Simulation summary

palladium monosilicide [Pnma, No. 62] / r2SCAN + defect scattering theory (remark: not checked against measurements) / dilute-limit residual resistivity increase per at.% of excess Pd, off-stoichiometry accommodated by vacancies on the Si sublattice 32.6 μΩ·cm
Pd2Al3 [P-3m1] / PBEsol + defect scattering theory (remark: not checked against measurements) / residual resistivity per at.% excess Pd (dilute limit, Pd interstitials as the compensating defect) 11.2 μΩ·cm / off-stoichiometry residual resistivity coefficient per at.% Al excess, for Al atoms occupying Pd sites at low defect concentration 7.44 μΩ·cm